Simulation summary

[r2SCAN] hafnium on the silicon site near the interface of o-Hf₀.₅Zr₀.₅O₂(100) on a-SiO₂, site in the amorphous SiO₂ film, 1.2 Å off interface 2, CN = 4 (O) (remark: one site in one model; shallow levels aren't counted; its rebonding leaves an atom further out short of a bond): q_stable at EF = E_VBM of orthorhombic Hf₀.₅Zr₀.₅O₂ = 2 e, stable charge state with the Fermi level at the CBM of orthorhombic Hf₀.₅Zr₀.₅O₂ = 0.00 e